Computed values

RPBE predicts that tetragonal CuAs2O4 (P42/mbc) (remark: it relaxed far from the starting structure) has a formation energy from the elements of -0.90 eV/atom.